DFT results

otherwise clean Si(001)-2×1, reaction SiHCl* → SiCl* + H* (decomposition of an adsorbed fragment; the group's H moves to a surface Si atom that is bonded to its site) bridging neighbouring atoms of two dimers in one row (Si and Si), 2.36 nm² cell by RPBE//r2SCAN+rVV10 (remark: r2SCAN+rVV10 missed its lab check on barriers; a spin crossing wasn't calculated; a state with two lone dangling bonds may have a lower, spin-polarized form; its electronic state is in doubt) -> ΔE‡_rev 0.72 eV
ionizing collision of an electron with a free CuF(OH) molecule producing Cu(OH) + F⁺ + 2e by ωB97M-V//ωB97X-D3(BJ) (remark: not checked against measurements; the double hybrid and the other functionals disagree) -> 0 K thermochemical limit for the reaction 21.29 eV
structurally rearranged OH-functionalized amorphous InGaZnO4 surface following OH-to-Cl ligand exchange at 6.9 nm⁻², 1.16 nm² supercell by r2SCAN+rVV10 (remark: a rebuilt layer, which a real surface needn't reach; one patch of a glass that a learned potential made) -> pre-modification mean Bader charge of surface Ga that becomes bonded to 1 added Cl 1.95 e, mean QTAIM (Bader) atomic charge of surface Ga in the modified surface, 1 added Cl attached 1.88 e, average backbond length to O before the modification for surface Ga bound to 1 of the added Cl (intact backbonds only) 1.885 Å, mean interatomic distance along intact Ga–O back bonds in the modified surface, for surface Ga binding 1 added Cl 1.865 Å
iPrOH adsorbed on Co(0001), with a full layer of H in fcc hollows, not dissociated, surface concentration 1.19E14 cm-2 by r2SCAN+rVV10 -> Q_Bader(adsorbate), net 0.00 e, ΔΦ -0.26 eV, size of the Hirshfeld-partitioned spin moment on the adsorbed species 0.01 Bohr magnetons